crystal; symmetry; case; theory; remark; result; measured
(11-20)-oriented trigonal BGaNSb surface; P3m1, trigonal; 3.4 Å slab; PBEsol; -; electron affinity 3.3 eV; -
Ge3Si3N8; Pm; Al substituting for Ge (site 3 of 3), 8.33% Al; PBE; doubtful: the moment doesn't fit the electron count, so bands are partly filled on this k-mesh; "net spin moment of the cell 0.648 μB; largest spin moment on one atom 0.133 μB"; -
CoRhAg2Cu4; P4/nmm; -; PBEsol; -; net magnetic moment 0.2 μB per atom; -
ordered InTe0.5Se0.5; -; isolated sheet; PBEsol; doubtful; ionization potential 5.6 eV; -
trigonal Al2C2HfNb3; P3m1, trigonal; Sc_Nb (site 2 of 3), 1 in every 12 substituted; PBE; -; "lattice constant a 3.151 Å; lattice constant c 14.15 Å; mean distance from the doped site to its 3 nearest neighbours 2.258 Å; change in volume per atom 0.647 %"; -
Si2N2O; Cmc21; (010) surface, 8.3 Å film; PBEsol; -; electron affinity 3.7 eV; -
reidite (ZrSiO4); I41/a; (001) surface, 5.3 Å film; HSE06@PBE; -; computed smallest direct gap 6.192 eV; -
(11-20)-oriented rhombohedral AlO3Ti surface; R-3, rhombohedral; 9.9 Å slab; PBE; -; ionization potential 3.7 eV; -
rhombohedral AlGaInO6Sc; R3, rhombohedral; -; PBEsol; -; computed band gap 3.2 eV; -
Pt2Ni3Cu; -; (001) film, about 12 Å thick ({101} on the underlying tetragonal axes), with Pd for the outermost Ni; LDA; doubtful; density of states within about 0.2 eV of the Fermi level 1.478 states/eV per atom; -
orthorhombic As3Ga2In2Sb; Amm2, orthorhombic; -; LDA; -; elastic Debye temperature 262.3 K; -
(110)-oriented chalcopyrite AgGaS2 surface; I-42d, tetragonal; 5.9 Å slab; LDA; -; "mean distance to the nearest neighbour 2.279 Å; distance between the film's outermost nuclei 4.724 Å; shortest distance between two atoms 2.184 Å"; -
orthorhombic F4MgNi; Cmmm, orthorhombic; -; PBEsol; doubtful; computed band gap 1.3 eV; -
tetragonal FeO6Pb2Ta; P4/mmm, tetragonal; -; PET-OMat-S (machine-learned potential); not the ground state; volume 13 Å³ per atom; -
(110)-oriented chalcopyrite As2CdGe surface; -; 4.2 Å slab; MS2; doubtful: it includes the strain energy of another functional's geometry; surface energy 0.5 J/m²; -
cubic CrF6KRb2; Fm-3m, cubic; -; PBE; -; formation energy -2.8 eV per atom; -
cubic FeTa3; Fm-3m, cubic; -; PET-OMat-S (machine-learned potential); -; elastic Debye temperature 265.8 K; -
γ-InSe; R3m, rhombohedral; Sn_In (site 1 of 2), 1 in every 14 substituted; r2SCAN+D3(BJ)-ATM; -; "computed widest gap near the Fermi level 0.536 eV; computed gap between filled and empty levels 0.000 eV"; undoped InSe (γ, R3m): band gap 1.25 eV (single crystal, 298 K, PL peak energy, exfoliated multilayer flake about 20 nm thick, photoluminescence)
TaMoS4; P-6m2; V substituting for Mo, 1 in 4; PBE+D3(BJ); doubtful; density of states within about 0.4 eV of the Fermi level 0.452 states/eV per atom; -
orthorhombic AlAs2B; I2_12_12_1, orthorhombic; V_Al^0 (site 2 of 2), 32-atom supercell, elemental reference states; PBEsol; -; formation energy 2.2 eV; -
alpha-quartz O2Si; P3_221, trigonal; F_O, 1 in every 18 substituted; PBEsol; -; substitution energy 2.7 eV; -
Hf2S3Se5Zr2; -; isolated sheet; PBEsol; -; "mean distance to the nearest neighbour 2.579 Å; height between the outermost atoms 3.202 Å; lattice constant a 7.367 Å; lattice constant b 12.75 Å; mean distance from Se to its 3 nearest neighbours 2.664 Å; mean distance from S to its 3 nearest neighbours 2.540 Å"; -
L12 Pd3Pt; -; -; rSCAN; doubtful: it includes the strain energy of another functional's geometry; energy of mixing from Pt and Pd in the Fm-3m structure -22.07 meV/atom; -
Sb; -; (10-11)-oriented slab, thickness of about 11 Å, with substitution of the outermost Sb by In; PBEsol; -; computed band gap 0.0 eV; -
Pt; -; N_i^0, 27-atom supercell, elemental reference states; RPBE; doubtful: it includes the strain energy of another functional's geometry; formation energy 3.1 eV; -
trigonal As2B3Sb; P3m1, trigonal; Sn_As (site 1 of 2), 1 in every 8 substituted; r2SCAN; -; "lattice constant a 3.521 Å; lattice constant c 8.684 Å; mean distance from the doped site to its 4 nearest neighbours 2.243 Å; change in volume per atom 2.264 %"; -
C3PbSi3Sn; -; P_C (site 1 of 3) in a sheet, 16.7% P-doped; PBE; doubtful; work function 4.1 eV; -
trigonal As5In6N; P31m, trigonal; Ga_In (site 2 of 3), 1 in every 18 substituted; HSE06; -; "computed widest gap near the Fermi level 0.249 eV; computed gap between filled and empty levels 0.249 eV"; -
TiNbC2; R-3m; -; MACE-MPA-0 (machine-learned potential); -; volume 11 Å³ per atom; -
Ti2WSi6; -; (100) film, about 8 Å thick ({001} on the underlying tetragonal axes); PBEsol; -; density of states within about 0.2 eV of the Fermi level 0.469 states/eV per atom; -
trigonal AlGa5N6; P31m, trigonal; C_N (site 1 of 3), 16.7% C-doped; PBE; doubtful; "net spin moment of the cell 0.142 μB; largest spin moment on one atom 0.033 μB"; -
CdSe; -; (10-10)-oriented slab, thickness of about 11 Å, with substitution of the outermost Se by Te; PBEsol; -; ionization potential 5.1 eV; -